DFT results

[r²SCAN] Ti2NbVN4 in Pmmm, No. 47, -1% biaxial strain in the (001) plane: largest N–ligand distance in the first coordination shell = 2.178 Å, strain perpendicular to the (001) plane = 0.748 %